Q: What does DFT (PBEsol) give for In2PBi [I-42d]?
A: The frequency of the highest optical mode at Γ in the computed cell is 299.5 cm⁻¹.

Q: What does r2SCAN+D3(BJ)-ATM give for LiBO2 [#122]?
A: The frequency of the highest optical mode at Γ in the computed cell is 973.5 cm⁻¹.